Calculated properties

| crystal | case | theory | remark | result |
|---|---|---|---|---|
| Ni in place of one Si atom 0.5 Å below the Si-terminated tetragonal WSi2(112) surface | - | rev-vdW-DF2 | - | signed vertical distance of Ni above the clean slab's top atoms -0.38 angstrom; off-center displacement of Ni 0.14 angstrom; Ni–Si NN distance 2.25 angstrom; Ni–W NN distance 2.70 angstrom; Ni Bader charge -0.43 e; maximum host-atom displacement Δr_max 0.48 angstrom |
| single Ni-for-Ti substitution 4.0 Å under the terminating Al plane of Al₃Ti(110) | - | rev-vdW-DF2 | - | signed vertical distance of Ni above the clean slab's top atoms -4.15 angstrom; off-center displacement of Ni 0.13 angstrom; Ni–Al NN distance 2.53 angstrom; Ni Bader charge -0.98 e; maximum host-atom displacement Δr_max 0.09 angstrom |
| Ni substituting for one Ru atom at a depth of 0.7 Å in Ru(10-10) | - | rev-vdW-DF2 | - | signed vertical distance of Ni above the clean slab's top atoms -0.72 angstrom; off-center displacement of Ni 0.03 angstrom; Ni–Ru NN distance 2.60 angstrom; Ni Bader charge -0.03 e; maximum host-atom displacement Δr_max 0.03 angstrom |
| Ni in place of one Cu atom in the top plane of the Cu(111) surface | - | rev-vdW-DF2 | - | signed vertical distance of Ni above the clean slab's top atoms -0.07 angstrom; off-center displacement of Ni 0.07 angstrom; Ni–Cu NN distance 2.47 angstrom; Ni Bader charge -0.09 e; maximum host-atom displacement Δr_max 0.02 angstrom |
| nickel incorporated at one Si lattice site 2.7 Å beneath the IrSi(011) surface (Si-terminated) | axes b < a < c | rev-vdW-DF2 | - | signed vertical distance of Ni above the clean slab's top atoms -2.64 angstrom; off-center displacement of Ni 0.04 angstrom; Ni–Ir NN distance 2.43 angstrom; Ni–Si NN distance 2.68 angstrom; Ni Bader charge 0.21 e; maximum host-atom displacement Δr_max 0.15 angstrom |
| Ni in place of one Al atom in the top plane of the Al/Sc-terminated Al3Sc(111) surface | Ni relaxes off the site | rev-vdW-DF2 | - | signed vertical distance of Ni above the clean slab's top atoms -1.06 angstrom; off-center displacement of Ni 2.02 angstrom; Ni–Al NN distance 2.36 angstrom; Ni Bader charge -2.15 e; maximum host-atom displacement Δr_max 0.48 angstrom |
| substitutional Ni at a top-layer Si site of the Si-terminated NiSi₂(111) surface | Ni relaxes off the site | rev-vdW-DF2 | - | signed vertical distance of Ni above the clean slab's top atoms -2.17 angstrom; off-center displacement of Ni 2.17 angstrom; Ni–Si NN distance 2.42 angstrom; distance of the nickel atom from the nearest neighboring nickel atom 2.66 angstrom; Ni Bader charge -0.14 e; maximum host-atom displacement Δr_max 0.16 angstrom |
| substitutional Ni at the Al site 4.4 Å below the Al/Ir-terminated IrAl(110) surface | - | rev-vdW-DF2 | - | signed vertical distance of Ni above the clean slab's top atoms -4.43 angstrom; off-center displacement of Ni 0.03 angstrom; Ni–Ir NN distance 2.56 angstrom; Ni–Al NN distance 2.97 angstrom; Ni Bader charge 0.19 e; maximum host-atom displacement Δr_max 0.06 angstrom |
| Ni_Co in CoAl(110) (Al/Co-terminated, site depth 4.1 Å) | - | rev-vdW-DF2 | - | signed vertical distance of Ni above the clean slab's top atoms -4.13 angstrom; off-center displacement of Ni 0.01 angstrom; Ni–Al NN distance 2.47 angstrom; Ni–Co NN distance 2.82 angstrom; Ni Bader charge -1.58 e; maximum host-atom displacement Δr_max 0.03 angstrom |
| Ni in place of one Si atom 5.1 Å below the Si-terminated PtSi(011) surface | axes b < a < c | rev-vdW-DF2 | - | signed vertical distance of Ni above the clean slab's top atoms -5.06 angstrom; off-center displacement of Ni 0.25 angstrom; Ni–Si NN distance 2.43 angstrom; Ni–Pt NN distance 2.56 angstrom; Ni Bader charge 0.04 e; maximum host-atom displacement Δr_max 0.36 angstrom |
| single Ni-for-Nb substitution 1.2 Å under the terminating Si plane of NbSi₂(10-12) | - | rev-vdW-DF2 | - | signed vertical distance of Ni above the clean slab's top atoms -1.56 angstrom; off-center displacement of Ni 0.45 angstrom; Ni–Si NN distance 2.39 angstrom; Ni–Nb NN distance 2.86 angstrom; Ni Bader charge -0.37 e; maximum host-atom displacement Δr_max 0.73 angstrom |
| Ni substituting for one Ta atom at a depth of 4.6 Å in Ta(110) | - | rev-vdW-DF2 | - | signed vertical distance of Ni above the clean slab's top atoms -4.61 angstrom; off-center displacement of Ni 0.03 angstrom; Ni–Ta NN distance 2.80 angstrom; Ni Bader charge -0.80 e; maximum host-atom displacement Δr_max 0.09 angstrom |
| substitutional Ni at the Co site 3.8 Å below the Co/Si-terminated CoSi₂(110) surface | - | rev-vdW-DF2 | - | signed vertical distance of Ni above the clean slab's top atoms -3.77 angstrom; off-center displacement of Ni 0.02 angstrom; Ni–Si NN distance 2.34 angstrom; Ni Bader charge -1.03 e; maximum host-atom displacement Δr_max 0.05 angstrom |
| nickel incorporated at one Si lattice site 1.9 Å beneath the TaSi₂(10-12) surface (Si-terminated) | - | rev-vdW-DF2 | - | signed vertical distance of Ni above the clean slab's top atoms -2.02 angstrom; off-center displacement of Ni 0.14 angstrom; Ni–Si NN distance 2.38 angstrom; Ni–Ta NN distance 2.63 angstrom; Ni Bader charge -0.55 e; maximum host-atom displacement Δr_max 0.28 angstrom |
| Ni in place of one Ti atom 4.7 Å below the Si-terminated C54-TiSi2(111) surface | axes a < b < c | rev-vdW-DF2 | the clean surface is partly reconstructed | signed vertical distance of Ni above the clean slab's top atoms -4.84 angstrom; off-center displacement of Ni 0.16 angstrom; Ni–Si NN distance 2.42 angstrom; Ni Bader charge -0.21 e; maximum host-atom displacement Δr_max 0.17 angstrom |
| Ni substituting for one Mo atom at a depth of 2.1 Å in Mo(110) | - | rev-vdW-DF2 | - | signed vertical distance of Ni above the clean slab's top atoms -2.23 angstrom; off-center displacement of Ni 0.10 angstrom; Ni–Mo NN distance 2.67 angstrom; Ni Bader charge -0.39 e; maximum host-atom displacement Δr_max 0.14 angstrom |